Computed values

r2SCAN+rVV10 run on Cu4CsS3 [P4/mmm], (101)-oriented surface finished: surface energy σ = 0.46 J m⁻²
DFT-r2SCAN run on Al19ScN18 [P3m1] finished: computed VBM–CBM gap = 0.00 eV
DFT-r2SCAN run on ZnGeAsP [Cc], (31-2)-oriented surface finished: surface energy σ = 0.84 J m⁻²
DFT-r2SCAN run on BiGaO2 [I-4m2] finished: heat of formation = -1.44 eV atom⁻¹
DFT-r2SCAN run on In2HgPtPd2 [Pmc2_1] finished: atomic volume = 17.6 Å^3/atom
HSE06 with independent particles, at long wavelengths run on YCrO4 [I41/a], wavelength: 193 finished: zero-frequency refractive index n(0) from HSE06 bands in the IPA = 2.18, static-limit birefringence Δn(0) at the HSE06 independent-particle level = 0.115
r2SCAN+rVV10 run on Cd2MgSb6 [I4_122] finished: computed VBM–CBM gap = 0.28 eV
DFT-r2SCAN run on MgGaSiN3 [Cc] finished: highest piezoelectric coupling k² for thickness-longitudinal vibration = 6.9 %, piezoelectric charge coefficient d_33 along the direction of its maximum = 5.9 pC/N, piezoelectric coefficient e_33 along the direction of its maximum = 1.50 C/m², maximum effective transverse piezoelectric coefficient e31,f = 1.08 C/m², maximum longitudinal piezoelectric voltage coefficient = 58.6 mV m/N, max. harvester FoM e31,f²/ε = 12.2 GPa
DFT-r2SCAN run on In2Cd3HgAs2S4 [Pmn2_1], (110)-oriented surface finished: surface energy σ = 0.54 J m⁻²
the spin-polarised Bethe-Salpeter equation (on G0W0's levels from HSE06) run on OsAlSr2F12 [P-3] finished: lowest d–d excitation energy from the Bethe–Salpeter equation = 4.16 eV
Boltzmann equation in r2SCAN run on Al4ZnON4 [P6_3mc] finished: relative coherence contribution to the lattice thermal conductivity at 300 K (BTE, r2SCAN) = 0.00 %, anisotropy factor κ_lat(max)/κ_lat(min) at T = 300 K from the BTE with the r2SCAN meta-GGA = 2.38, lowest directional κ_L at 300 K (r2SCAN, phonon BTE) = 35.74 W/m-K, mean fractional phonon linewidth at T = 300 K from r²SCAN Boltzmann transport calculations = 0.40 %, BTE-calculated mean phonon thermal conductivity κ_ph at 300 K using the r²SCAN functional = 68.63 W/m-K, r2SCAN lattice thermal conductivity at 300 K for a grain size of 20 nm = 15.4 W/m-K
r2SCAN+rVV10 run on InMg2SbTe2 [P6_3mc] finished: heat of formation = -0.71 eV atom⁻¹
r2SCAN+U run on Au4Mn3O8 [P4_12_12] finished: shear modulus G = 41 GPa, Young's modulus = 111 GPa
r2SCAN+rVV10 run on HgPtSb [F-43m] finished: atomic volume = 22.2 Å^3/atom
DFT-r2SCAN run on SnScS3 [R-3], temperature: 300, carriers: holes, doping: 19 finished: best-to-worst-axis S²σ ratio at 300 K from AMSET, at the hole concentration that maximises the best-axis S²σ = 4.2, ZT_max (p-type, T = 300 K, κ_ph assumed) = 0.54, hole deformation potential Ξ_h = 2.3 eV, high-frequency dielectric constant ε_∞ used in the AMSET calculation = 8.2
strained cells' stresses (r2SCAN) run on Sn9Ag6GeP12 [I-4], temperature: 900, bands: hse06, carriers: electrons, doping: 19 finished: longitudinal (P-wave) modulus fed into AMSET = 101 GPa